Simulation summary

Formula, Space group, System, Functional, Remark, Result
Ba2OFAt, C2/m, "neutral F vacancy, 30-atom cell", r²SCAN, -, net magnetic moment of the simulation cell (spin only) 1.001 μ_B; maximum site-projected spin moment 0.034 μ_B
CuMnTe2, P-4m2, "cadmium-on-manganese substitution, 25% Cd doping", r²SCAN, doubtful: the smearing may have much effect on the result, net magnetic moment of the simulation cell (spin only) 11.16 μ_B
Mn3N2, I4/mmm, "silver-on-manganese substitution (5-fold site), site fraction 1/24", HSE06, -, net magnetic moment of the simulation cell (spin only) 4.477 μ_B; maximum site-projected spin moment 3.629 μ_B
hexagonal LiO, P63/mmc, "Ti substituting for Li (site 2 of 2), 1 in 16", r²SCAN, -, net magnetic moment of the simulation cell (spin only) 3 μ_B; maximum site-projected spin moment 0.427 μ_B
ordered CdS0.5Se0.5, Pmm2, "bismuth-on-sulfur substitution (site 2 of 2), site fraction 1/6", PBEsol, "doubtful: the moment doesn't fit the electron count, so bands are partly filled on this k-mesh", net magnetic moment of the simulation cell (spin only) 0.670 μ_B; maximum site-projected spin moment 0.183 μ_B
F7FrY2, Cmmm, "neutral fluorine-site vacancy (site 2 of 3), 30 atoms per supercell", PBEsol, -, net magnetic moment of the simulation cell (spin only) 1 μ_B; maximum site-projected spin moment 0.051 μ_B
NaO, Cmce, "neutral sodium-site vacancy, 32 atoms per supercell", PBEsol, -, net magnetic moment of the simulation cell (spin only) 0.984 μ_B; maximum site-projected spin moment 0.107 μ_B
CrF5Rb2, P4/mmm, "neutral fluorine self-interstitial, 32 atoms per supercell", WC, doubtful, net magnetic moment of the simulation cell (spin only) 0.000 μ_B; maximum site-projected spin moment 2.451 μ_B
alpha-CdO4U, -, "gallium-on-cadmium substitution, site fraction 1/4", PBEsol+U+D4, -, net magnetic moment of the simulation cell (spin only) 1 μ_B; maximum site-projected spin moment 0.883 μ_B
Ba4Br6O, P63mc, "yttrium-on-barium substitution (10-fold site), site fraction 1/16", r²SCAN, -, net magnetic moment of the simulation cell (spin only) 1 μ_B
InAl3As4, P3m1, "neutral Al vacancy (site 3 of 3), 32-atom cell", PBEsol+D3, "doubtful: the moment doesn't fit the electron count, so bands are partly filled on this k-mesh", net magnetic moment of the simulation cell (spin only) 0.795 μ_B; maximum site-projected spin moment 0.194 μ_B
ordered In0.25Ga0.25Al0.5Sb, Amm2, "neutral antimony-site vacancy (site 2 of 6), 32 atoms per supercell", HSE06, doubtful, net magnetic moment of the simulation cell (spin only) 0.000 μ_B; maximum site-projected spin moment 0.000 μ_B
Ag2HO4P, P3112, "nickel-on-silver substitution (5-fold site), site fraction 1/6", r²SCAN+rVV10, "doubtful: the moment doesn't fit the electron count, so bands are partly filled on this k-mesh", net magnetic moment of the simulation cell (spin only) 1.875 μ_B; maximum site-projected spin moment 1.649 μ_B
Sr2SnO4, P42/ncm, "Cd substituting for Sn, 1 in 4", r²SCAN+D3(BJ)-ATM, "doubtful: the moment doesn't fit the electron count, so bands are partly filled on this k-mesh", net magnetic moment of the simulation cell (spin only) 1.875 μ_B; maximum site-projected spin moment 0.320 μ_B
CaCrF5, C2/c, "Br substituting for F (site 2 of 3), 1 in 20", optPBE-vdW, -, net magnetic moment of the simulation cell (spin only) 12 μ_B; maximum site-projected spin moment 2.792 μ_B
FeGeNa2S4, I-4, "neutral germanium-site vacancy, 32 atoms per supercell", r²SCAN, -, net magnetic moment of the simulation cell (spin only) 20 μ_B; maximum site-projected spin moment 3.678 μ_B
Gd2O4Sr, Fd-3m, "lead-on-strontium substitution, site fraction 1/4", PBEsol+SOC, doubtful, net magnetic moment of the simulation cell (spin only) 55.63 μ_B; maximum site-projected spin moment 6.728 μ_B; magnitude of the largest atomic orbital magnetic moment 0.017 μ_B
HfS3, P21/m, "Ru substituting for S (site 2 of 3), 16.7% Ru", r²SCAN+rVV10, "doubtful: the moment doesn't fit the electron count, so bands are partly filled on this k-mesh", net magnetic moment of the simulation cell (spin only) 1.2 μ_B; maximum site-projected spin moment 0.863 μ_B
SrSiO3, Pm-3m, "Ta substituting for Sr, 1 in 7", PBEsol, "doubtful: the moment doesn't fit the electron count, so bands are partly filled on this k-mesh", net magnetic moment of the simulation cell (spin only) 1.813 μ_B; maximum site-projected spin moment 1.174 μ_B
monoclinic HfMo2O8, C2/c, "bismuth-on-hafnium substitution, site fraction 1/4", r²SCAN+rVV10, -, net magnetic moment of the simulation cell (spin only) 1 μ_B; maximum site-projected spin moment 0.152 μ_B
Co2IrNb, P4/mmm, "iron-on-cobalt substitution, site fraction 1/16", r²SCAN, doubtful, net magnetic moment of the simulation cell (spin only) 14.61 μ_B
orthorhombic S2Si, Ibam, "carbon-on-sulfur substitution, site fraction 1/24", r²SCAN+D3(BJ), -, net magnetic moment of the simulation cell (spin only) 2 μ_B; maximum site-projected spin moment 1.001 μ_B
CrCs2I6Li, P-3m1, "selenium-on-iodine substitution, site fraction 1/18", PBEsol, -, net magnetic moment of the simulation cell (spin only) 8 μ_B; maximum site-projected spin moment 3.023 μ_B
B-O5V2, -, "platinum-on-vanadium substitution, 12.5% Pt doping", r²SCAN+D3(BJ)-ATM, -, net magnetic moment of the simulation cell (spin only) 1 μ_B; maximum site-projected spin moment 0.301 μ_B
Ba3Nb2O9Sr, P-3m1, "hydrogen-on-oxygen substitution (6-fold site), site fraction 1/18", r²SCAN, "doubtful: the moment doesn't fit the electron count, so bands are partly filled on this k-mesh", net magnetic moment of the simulation cell (spin only) 0.500 μ_B; maximum site-projected spin moment 0.114 μ_B
SiN2, Pa-3, "Ga substituting for N, 1 in 32", LDA, -, net magnetic moment of the simulation cell (spin only) 2 μ_B; maximum site-projected spin moment 0.673 μ_B
Cs2MnSe2, Ibam, "neutral fluorine interstitial, 30 atoms per supercell", r²SCAN+rVV10, not the ground state, net magnetic moment of the simulation cell (spin only) 29 μ_B; maximum site-projected spin moment 4.448 μ_B
YTl2InBr6, R3, "Cd substituting for In, 1 in 4", r²SCAN, -, net magnetic moment of the simulation cell (spin only) 1 μ_B; maximum site-projected spin moment 0.474 μ_B
Cs5Br3I2, C2/m, "neutral F interstitial, 30-atom cell", r²SCAN, -, net magnetic moment of the simulation cell (spin only) 1 μ_B; maximum site-projected spin moment 0.175 μ_B
B2CaS4, Cccm, "scandium-on-calcium substitution, site fraction 1/6", PBEsol, "doubtful: the moment doesn't fit the electron count, so bands are partly filled on this k-mesh", net magnetic moment of the simulation cell (spin only) 0.804 μ_B; maximum site-projected spin moment 0.395 μ_B
Ba2LaO6Ta, R-3, "sodium-on-tantalum substitution, site fraction 1/4", PBEsol, doubtful, net magnetic moment of the simulation cell (spin only) 4 μ_B
MoN3Sr, P1, "niobium-on-molybdenum substitution (site 1 of 2), site fraction 1/6", TASK, -, net magnetic moment of the simulation cell (spin only) 1 μ_B; maximum site-projected spin moment 0.297 μ_B